TaIrRhZn in I-4m2; OFR2; density of states within about 0.4 eV of the Fermi level 0.301 states/eV per atom
Hf$_2$Ru in P4/mmm, tetragonal; vdW-DF-cx (remark: doubtful: it includes the strain energy of another functional's geometry); formation energy -0.50 eV/atom
PbSe$_2$ in Pnnm, orthorhombic; r2SCANh; onset of strong absorption (10 per μm) 1.402 eV; reflectance at 589 nm 28.91 %; refractive index at 589 nm 3.093; extinction coefficient at 589 nm 0.808; refractive index at 193 nm 1.610; extinction coefficient at 193 nm 2.026
ScHfN2 in P4/mmm; PBEsol; formation energy -2.12 eV/atom
TiAl2 in Cmmm; optB88-vdW (remark: doubtful: it includes the strain energy of another functional's geometry); formation energy -0.44 eV/atom
LaAuSbBi in Pmm2, orthorhombic; r²SCAN (remark: doubtful: it includes the strain energy of another functional's geometry); formation energy -0.78 eV/atom
BaAu2AlGa in P21/m, 2 + 2 superlattice; PBEsol; reflectance at 589 nm 68.83 %; extinction coefficient at 589 nm 4.008; refractive index at 193 nm 0.970; extinction coefficient at 193 nm 1.742
Ta2NiRh in Pmm2, 1 + 1 superlattice; LDA; density of states within about 0.4 eV of the Fermi level 0.954 states/eV per atom
Sr2Y2O4IBr in P4mm, 1 + 1 superlattice; vdW-DF2; electron effective mass 0.50 m_e
V2CoNiSi2 in P-6m2, 1 + 1 superlattice; PBEsol; theoretical band gap 0.00 eV
Au$_2$ZnGeTe$_4$ in I$\bar{4}$, tetragonal; optPBE-vdW; volume 31.4 Å³/atom
AlB2-type NbB2 in P6/mmm; BEEF-vdW; volume 9.3 Å³/atom
Ba$_2$ScBiN$_6$ in P4/mmm, tetragonal, superlattice, 1/1 stacking; HSE06; density of states within about 0.4 eV of the Fermi level 0.788 states/eV per atom
TaMo2 in Fd-3m; r²SCAN; volume 16.9 Å³/atom
Eu$_4$As$_2$O in I4/mmm, tetragonal; PBEsol+SOC; magnetic moment 3.97 μB/atom
HfZrIn$_6$ in I4mm, tetragonal, superlattice, 1/1 stacking; PET-OMat-S (machine-learned potential); elastic Debye temperature 225.5 K
Ta6AlGa in Amm2, 1 + 1 superlattice; optB86b-vdW; formation energy -0.14 eV/atom
YScC$_3$N$_6$ in Cm, monoclinic, superlattice, 1/1 stacking; PET-OMAD-S (machine-learned potential); bulk modulus 110 GPa
ZnInAsS in R3m, rhombohedral; SCAN; theoretical band gap 0.37 eV
KZrO$_3$ in C2/m, monoclinic; MACE-MPA-0 (machine-learned potential); volume 15.2 Å³/atom
FeCoPt2Ni2 in P-6m2, 1 + 1 superlattice; EAM (force field); elastic constant C44 34.28 GPa; Poisson's ratio (Hill average) 0.373; longitudinal speed of sound in a polycrystal 4.614 km/s; transverse speed of sound in a polycrystal 2.079 km/s; elastic Debye temperature 306.7 K
La$_2$AgAuIn$_6$ in P4mm, tetragonal, superlattice, 2/2 stacking; PBEsol; theoretical band gap 0.00 eV
LiPdAu in Imma, orthorhombic, superlattice, 1/1 stacking; MS0; density of states within about 0.4 eV of the Fermi level 0.382 states/eV per atom
TiAuGeSi in P4/nmm; revTPSS (remark: doubtful); refractive index at 589 nm 3.239; extinction coefficient at 589 nm 4.073